DFT results

Cu$_{2}$S$_{4}$SnTl$_{2}$ in Ibam was studied in DFT (r2SCAN), where its elastic stiffness C44 equals 4.9 GPa, its elastic stiffness C55 equals 21.1 GPa and its elastic stiffness C66 equals 22.3 GPa.

Within DFT (r2SCAN), La$_{5}$Sn$_{5}$Zn$_{2}$ in C2/m is found to have an electronic density of states at the Fermi level N(E$_{F}$) of 0.51 per eV per atom.

Sc8RhZn2 in C2/m was studied in DFT (r2SCAN), where its electronic density of states at the Fermi level N(E$_{F}$) equals 0.64 per eV per atom.

Within hybrid DFT (HSE06), CuSiF$_{6}$·4H$_{2}$O in P2$_{1}$/c is found to have a calculated E$_{g}$^dir of 5.32 eV.

C16H17NO2 in P-1 was studied in r2SCAN+rVV10, where its density of states effective mass for electrons equals 7.1 m_e, its effective density of states at the conduction band edge at 300 K equals 4.7e+20 cm⁻³, its splitting between the lowest and second-lowest conduction bands equals 0.20 eV, its hole effective mass equals 35 m_e, its valence-band density-of-states effective mass equals 13 m_e and its N$_{v}$ at 300 K equals 1.1e+21 cm⁻³.

As$_{2}$Be$_{2}$KLi in P$\bar{3}$m1 was studied in DFT (r2SCAN), where its electron band mass equals 0.62 m_e.

Within hybrid DFT (HSE06), Ba$_{2}$ClF$_{2}$I in P4mm is found to have a calculated E$_{g}$^dir of 5.61 eV, a calculated SOC-corrected band gap of 5.27 eV and a calculated direct gap E$_{g}$,dir with spin-orbit coupling included of 5.27 eV.

Within DFT (r2SCAN), Ag$_{3}$CrS$_{4}$ in I$\bar{4}$2m is found to have a mean atomic volume of 21.8 A^3/atom.

B$_{3}$H$_{12}$Li$_{2}$Rb in P6$_{2}$22 was studied in DFT (r2SCAN), where its electron band mass equals 0.55 m_e.

Within DFT (r2SCAN), CaO$_{6}$Pb$_{2}$Te in P2$_{1}$/c is found to have a nearest-neighbour bond length d(Te–O) of 1.93 Å, a nearest-neighbour bond length d(Ca–O) of 2.31 Å and a nearest-neighbour bond length d(Pb–O) of 2.51 Å.

C4H20B6N2O14 in P-1 was studied in r2SCAN+rVV10 shifted to the HSE06 gap, where its long-wavelength index of refraction equals 1.54, its high-frequency dielectric constant ε$_{∞}$ equals 2.36, its refractive index at 589 nm equals 1.55, its zero-frequency electronic birefringence Δn(0) equals 0.070, its birefringence at 589 nm equals 0.072 and its Abbe's number equals 87.

AgSi$_{2}$Y in Cmcm was studied in DFT (r2SCAN), where its average interband ε₂ between 800 and 2500 nm equals 35.

Within r2SCAN+rVV10, CH$_{3}$NH$_{3}$SnCl$_{3}$ in Pm is found to have a density of states effective mass for electrons of 0.98 m_e, an effective density of states at the conduction band edge at 300 K of 2.4e+19 cm⁻³, a splitting between the lowest and second-lowest conduction bands of 0.13 eV, a hole effective mass of 0.53 m_e, a valence-band density-of-states effective mass of 0.58 m_e and a N$_{v}$ at 300 K of 1.1e+19 cm⁻³.

HfNiPtZn in I-4m2 was studied in DFT (r2SCAN), where its electronic density of states at the Fermi level N(E$_{F}$) equals 0.31 per eV per atom.

Cl$_{6}$RuZn in C2/m was studied in r2SCAN+rVV10, where its in-plane electron mass equals 3.7 m_e, its density of states effective mass for electrons equals 6.9 m_e, its effective density of states at the conduction band edge at 300 K equals 4.6e+20 cm⁻³, its energy separation to the next conduction band of the same spin equals 0.03 eV, its hole effective mass equals 2.5 m_e and its intralayer hole effective mass equals 1.7 m_e.

KNa2CuO2 in I4mm was studied in r2SCAN shifted to the HSE06 gap, where its n$_{o}$(589 nm) equals 1.77 and its refractive index along the c axis at 589 nm equals 1.82.

NpO$_{6}$Pb$_{2}$Zn in P2$_{1}$/c was studied in r2SCAN+U, where its formation enthalpy equals -2.02 eV atom⁻¹.

zirconium tritelluride (ZrTe$_{3}$) in Cmcm was studied in r2SCAN+rVV10, where its Drude plasma frequency equals 3.30 eV, its √⟨v_F²⟩ equals 6.89 ×10⁵ m/s, its ρ$_{0λ}$ product equals 35.1 ×10⁻¹⁶ Ω m², its minimum unscreened plasma frequency equals 0.78 eV, its highest plasma frequency ω$_{p}$ in any direction equals 5.14 eV and its resistivity–mean free path product along the best axis equals 16.8 ×10⁻¹⁶ Ω m².

BaAg2CrS4 in I222 was studied in DFT (r2SCAN), where its elastic stiffness C11 equals 86.2 GPa, its elastic stiffness C12 equals 41.6 GPa, its elastic stiffness C13 equals 32.8 GPa, its elastic stiffness C22 equals 53.1 GPa, its elastic stiffness C23 equals 26.8 GPa and its elastic stiffness C33 equals 59.9 GPa.

Within DFT (r2SCAN), IrRh$_{5}$Zr$_{2}$ in Pbam is found to have a DOS at E$_{F}$ with SOC of 0.78 per eV per atom and a cohesive energy including spin-orbit coupling of 6.23 eV atom⁻¹.

Within r2SCAN+rVV10, CeK$_{3}$Pa$_{3}$Se$_{8}$ in R$\bar{3}$m is found to have a mean atomic volume of 31.4 A^3/atom.

Within DFT (r2SCAN), CrCmS$_{3}$ in Pnma is found to have a mean atomic volume of 18.7 A^3/atom.

Within r2SCAN+U, F$_{6}$GaU in Fm$\bar{3}$m is found to have a hull distance of 281 meV atom⁻¹ and a ρ of 3.49 g/cm³.

Li$_{3}$O$_{12}$PaTi$_{4}$ in Im$\bar{3}$ was studied in DFT (r2SCAN), where its nearest-neighbour bond length d(Ti–O) equals 1.94 Å, its nearest-neighbour bond length d(Li–O) equals 2.07 Å and its nearest-neighbour bond length d(Pa–O) equals 2.50 Å.

Within DFT (r2SCAN), MnP-type ruthenium arsenide is found to have an average on-site plus induced spin moment μ$_{s}$ per Ru of 0.32 Bohr magnetons.

C$_{12}$H$_{16}$CdN$_{2}$O$_{10}$ in P$\bar{1}$ was studied in r2SCAN+rVV10, where its nearest-neighbour bond length d(H–O) equals 0.97 Å, its nearest-neighbour bond length d(H–C) equals 1.08 Å, its nearest-neighbour bond length d(C–O) equals 1.25 Å, its nearest-neighbour bond length d(N–C) equals 1.33 Å, its nearest-neighbour spacing d(C–C) equals 1.39 Å and its nearest-neighbour bond length d(N–Cd) equals 2.29 Å.

Within DFT (r2SCAN), Bi$_{14}$CrO$_{24}$ in P1 is found to have an electron band mass of 41.00 m_e.

Within hybrid DFT (HSE06), B$_{2}$H$_{8}$NaTl in R$\bar{3}$m is found to have a calculated E$_{g}$^dir of 5.70 eV, a calculated SOC-corrected band gap of 4.74 eV and a calculated direct gap E$_{g}$,dir with spin-orbit coupling included of 5.26 eV.

Within DFT (r2SCAN), Mg$_{3}$Pd$_{2}$Si in C2/m is found to have a calculated electronic band gap of 0.00 eV.

Within DFT (r2SCAN), Cu$_{6}$Ga$_{6}$Mg in Immm is found to have a ⟨V$_{Bader}$⟩(Mg) of 6.4 Å^3, a ⟨V$_{Bader}$⟩(Cu) of 13.3 Å^3 and a ⟨V$_{Bader}$⟩(Ga) of 16.1 Å^3.

Cs2RbAu3Bi2 in R-3m was studied in r2SCAN+rVV10, where its absolute value of the nuclear quadrupole coupling constant of rubidium equals 6.53 MHz, its maximum rubidium nuclear quadrupole resonance (NQR) frequency equals 3.26 MHz, its Bi-site V$_{zz}$ equals 7.38 ×10²¹ V/m², its η of the EFG at Bi equals 0.00, its absolute value of the nuclear quadrupole coupling constant of bismuth equals 75.4 MHz and its maximum bismuth nuclear quadrupole resonance (NQR) frequency equals 12.6 MHz.

MnZn5 in Amm2 was studied in DFT (r2SCAN), where its resistivity–mean free path product along the worst axis equals 21.5 ×10⁻¹⁶ Ω m².